Crystal & Case & Theory & Remark & Ground-state q_Bader(Xe) [e] & Final-state partial charge on Xe from Bader analysis, including the charge of the core hole [e] & Extra electrons in the adsorbate's Bader volumes with the core hole relative to the ground state (overestimate of charge transfer) \\
\hline
bare Pt(111) slab & Xe atom (bonded to Pt of the surface) of reacted XeF2 (split into Xe (on Pt) and 2 × F (on Pt)), at a coverage of 0.94/nm² & r2SCAN on r2SCAN+rVV10 geometries & other products may be lower & 0.15 & 0.86 & 0.39 \\